Simulation summary

Crystal, Space group, Theory, 450 nm reflectance [%], 550 nm reflectance [%], 633 nm reflectance [%], 650 nm reflectance [%]
Zn4PtSr2Ge3, "P-4m2, tetragonal", r²SCAN, 57, 49, 50, 48